Calculated properties

Calculations on FeNb4Ge3 (I4/mcm) with r2SCAN yield a log moment slope with log volume of 0.83 and a hydrostatic bulk modulus of 181 GPa.
With r2SCAN, we obtain for Al3Ca5 (I4/mcm) a log moment slope with log volume of 0.44 and a hydrostatic bulk modulus of 30.1 GPa.
With r²SCAN+rVV10, we obtain for NbCo2S3 (P2_1/m) a volume of 18 Å³ per atom.
With r2SCAN, we obtain for In2Ag (Cmmm) an interband ε2 (3 eV) of 6.5 and an interband ε2 (5 eV) of 2.2.
Calculations on Pd3La4Te8 (P-4m2) with r²SCAN+rVV10 yield a states at Fermi level with spin-orbit coupling of 0.14 per eV per atom.
With r2SCAN, we obtain for Sr4B2O8 (P-1) a bulk over shear modulus of 2.30, a longitudinal sound speed of 4.96 km/s, a transverse sound speed of 2.60 km/s, a mean sound speed of 2.91 km/s, a Debye temperature of 353 K and a minimum lattice thermal conductivity of 0.94 W/(m K).
With r2SCAN, we obtain for In2Y3La (Pmc2_1) a states at the Fermi level of 0.75 per eV per atom.
Calculations on RhCoBa2O6 (I4/mmm) with r²SCAN+U yield a field gradient Vzz (Ba) of 0.78 ×10²¹ V/m², a field gradient's asymmetry (Ba) of 0.00, a quadrupole coupling size (Ba) of 4.44 MHz, a highest NQR line (Ba) of 2.22 MHz, a field gradient Vzz (Co) of 9.95 ×10²¹ V/m² and a field gradient's asymmetry (Co) of 0.00.
Calculations on Ti3CrS6 (P-31c) with r2SCAN yield a field gradient Vzz (Cr) of -1.10 ×10²¹ V/m², a field gradient's asymmetry (Cr) of 0.00, a quadrupole coupling size (Cr) of 4.00 MHz, a highest NQR line (Cr) of 2.00 MHz, a field gradient Vzz (S) of 2.90 ×10²¹ V/m² and a field gradient's asymmetry (S) of 0.59.
Calculations on TiCr2S4 (C2/m) with HSE06 yield a mean electron effective mass of 0.86 electron masses.
With r2SCAN, we obtain for Sn2CaO4 (Imma) an electron mass (along a) of 0.42 m_e, an electron mass (along b) of 0.73 m_e and an electron mass (along c) of 0.75 m_e.
With HSE06, we obtain for GeSb2Se4 (R3m) a calculated least direct gap of 0.32 eV, a calculated band gap with spin-orbit coupling of 0.08 eV and a calculated least direct gap with spin-orbit coupling of 0.08 eV.
With r2SCAN, we obtain for HfRu2Al10 (Cmcm) a mean interband ε2 from 800 to 2500 nm of 43.
Calculations on PaHgF6 (Fm-3m) with r2SCAN yield a nearest neighbours (Pa–F) of 2.10 Å and a nearest neighbours (Hg–F) of 2.63 Å.
Calculations on Hf5Ge3B (P6_3/mcm) with r2SCAN yield a volume of 17 Å³ per atom.
Calculations on Ir4Sr3Ge4 (Immm) with r2SCAN yield an interband ε2 (3 eV) of 9.8 and an interband ε2 (5 eV) of 4.9.
Calculations on Ga5Co3Zr2 (Ibam) with r2SCAN yield a net magnetic moment of 0.2 μB per atom.
With r²SCAN+rVV10, we obtain for Bi4Te3 (R-3m) an interband ε2 (3 eV) of 15 and an interband ε2 (5 eV) of 2.8.
With r2SCAN, we obtain for SnAu3Ag4 (Immm) an interband ε2 (0.5 eV) of 56, an interband ε2 (0.75 eV) of 51, an interband ε2 (1 eV) of 37, an interband ε2 (1.25 eV) of 26, an interband ε2 (1.5 eV) of 19 and an interband ε2 (2 eV) of 7.8.
Calculations on InMg3Sc2 (Fmmm) with r2SCAN yield a resistivity times mean free path along worst axis of 24.0 ×10⁻¹⁶ Ω m² and a spin polarisation of current of -16 %.
With r2SCAN, we obtain for Sr2ZnGa5 (Cmcm) an interband ε2 (0.5 eV) of 42, an interband ε2 (0.75 eV) of 30, an interband ε2 (1 eV) of 22, an interband ε2 (1.25 eV) of 27, an interband ε2 (1.5 eV) of 28 and an interband ε2 (2 eV) of 24.
Calculations on Zn5Cu2Sc (Immm) with r2SCAN yield a wavelength (dip in reflectance) of 410 nm and a reflectance (dip in reflectance) of 56 %.
With r²SCAN+rVV10, we obtain for NaSr2InCl8 (P2/m) an energy above hull of 65 meV/atom, a cohesive energy of 3.76 eV/atom and a density of 2.89 g/cm³.
With r2SCAN, we obtain for ZnPd8As2 (Cm) an elastic constant (C11) of 219 GPa, an elastic constant (C12) of 131 GPa, an elastic constant (C13) of 137 GPa, an elastic constant (C22) of 226 GPa, an elastic constant (C23) of 150 GPa and an elastic constant (C33) of 172 GPa.